Crystal  Space group  Theory  Result
Rb2Cs2OCl2  I4/mmm  r2SCAN+rVV10  electrons per atom (filled shells, Cs 5p) 5.9; band centre from the valence band top (filled shells, Cs 5p) -9.62 eV; electrons per atom (filled shells, Rb 4p) 6.0; band centre from the valence band top (filled shells, Rb 4p) -11.34 eV; electrons per atom (filled shells, O 2p) 5.5; band centre from the valence band top (filled shells, O 2p) -0.58 eV
rock-salt scandium monoselenide  Fm-3m  r2SCAN meta-GGA  electrons per atom (filled shells, Sc 3d) 2.0; band centre from the Fermi level (filled shells, Sc 3d) -3.28 eV; electrons per atom (filled shells, Se 4p) 4.8; band centre from the Fermi level (filled shells, Se 4p) -5.35 eV